First-principles data

WC predicts that cubic Co4Mg3Si4 (I-43m) has a calculated band gap of 0.00 eV. MACE-MPA-0 (machine-learned potential) predicts that tetragonal ZnLiPd6Pt4 (I4/mmm) has a volume of 14.9 Å³/atom. MACE-MPA-0 (machine-learned potential) predicts that tetragonal GaSb2O4Br (P4/mmm) has a formation energy of -1.42 eV/atom. HSE06 gives orthorhombic GaInSb2 (Pmm2) a density of states within about 0.2 eV of the Fermi level of 0.337 states/eV per atom. vdW-DF3-opt1 gives orthorhombic Al3AuRu2 (Cmmm) a formation energy of -0.64 eV/atom. r2SCAN gives rhombohedral Bi4Ir4Se3S (R3) a calculated band gap of 0.77 eV. HSEsol predicts that orthorhombic In3Zn3Co3Zr2Hf (Imm2) has a calculated smallest direct gap of 0.373 eV. DD-r2SCANH gives AlBN2 (P-4m2) (+2% biaxial strain in the (001) plane) a calculated smallest direct gap of 5.082 eV.